Simulation summary

* GaAlAsSb (P3m1), neutral Ga_{Sb} (next to 4 Ga), pure-element reservoirs, 36-atom supercell: SOGGA (remark: doubtful) defect formation energy 0.95 eV
* IrCu3 intermetallic (P63/mmc), neutral V_{Ir}, 24-atom cell, Cu-rich growth conditions: HSE06 (remark: doubtful: it includes the strain energy of another functional's geometry) defect formation energy 0.61 eV
* potassium scandium selenide KScSe2 (R-3m), neutral H_{i}, pure-element reservoirs, 28-atom supercell: vdW-DF-cx (remark: doubtful: it includes the strain energy of another functional's geometry) defect formation energy 1.66 eV
* Al3As2Sb (Pm), neutral Sb vacancy (site 1 of 2), 48-atom cell, from the pure elements: r2SCAN+D4 (remark: doubtful: it includes the strain energy of another functional's geometry) defect formation energy 3.51 eV
* In3GaTe4 (Cmmm), neutral In vacancy (site 1 of 2), 32-atom cell, from the pure elements: HSE06 (remark: doubtful: it includes the strain energy of another functional's geometry) defect formation energy 0.25 eV
* La8As3PS4 (R-3m), neutral H_{i}, pure-element reservoirs, 32-atom supercell: vdW-DF3-opt2 (remark: doubtful: it includes the strain energy of another functional's geometry) defect formation energy 0.14 eV
* CaLa6Te8 (I4/mmm), neutral Te vacancy (5-fold site), 30-atom cell, from the pure elements: HSE06 (remark: doubtful: it includes the strain energy of another functional's geometry) defect formation energy 4.39 eV
* indium gallium aluminum antimonide InGa4AlSb6 (Cm), neutral Ga_{Sb} (site 3 of 4), pure-element reservoirs, 36-atom supercell: r2SCAN (remark: doubtful) defect formation energy 1.40 eV
* AuCu2Sn3 intermetallic (P63/mmc), neutral Au_{Cu}, pure-element reservoirs, 36-atom supercell: PET-OMat-S (machine-learned potential) defect formation energy -0.29 eV
* In6P5Sb (P3m1), neutral P vacancy (site 3 of 5), 36-atom cell, from the pure elements: SevenNet-l3i5 (machine-learned potential) defect formation energy 1.97 eV
* SrCaAg intermetallic (I4mm), neutral V_{Ca}, pure-element reservoirs, 27-atom supercell: rMS-RPBEl (remark: doubtful: it includes the strain energy of another functional's geometry) defect formation energy 0.95 eV
* SnGeSb4Te8 (Pm), neutral V_{Sb} (site 2 of 4), pure-element reservoirs, 28-atom supercell: LDA (remark: doubtful: it includes the strain energy of another functional's geometry) defect formation energy 0.92 eV
* AuInSn intermetallic (F-43m), neutral He_{i}, pure-element reservoirs, 24-atom supercell: SevenNet-0 (machine-learned potential) defect formation energy 0.38 eV
* Pb4Sn2S3Te3 (P3m1), neutral V_{Sn} (next to 6 Te), pure-element reservoirs, 48-atom supercell: HSE06 (remark: doubtful: it includes the strain energy of another functional's geometry) defect formation energy 1.35 eV
* Ti5Ge3 (Fmmm), neutral H interstitial, 32-atom cell, Ti-rich: r2SCAN+D3(BJ)-ATM defect formation energy -1.14 eV
* Co4ZnGa3 intermetallic (P4/mmm), neutral Ga_{Co} (next to 4 Ga and 4 Zn), pure-element reservoirs, 32-atom supercell: LDA (remark: doubtful: it includes the strain energy of another functional's geometry) defect formation energy 1.12 eV